Computed values

PBEsol run on (001)-oriented AgS₈V₄ surface [I-4m2, #119], thickness t = 14.4 Å finished: near-Fermi-level density of states (DOS, window half-width ≈ 0.2 eV) = 0.473 states/eV per atom, near-E_F spin polarization = 54.00 %, maximum site-projected spin moment = 1.224 Bohr magnetons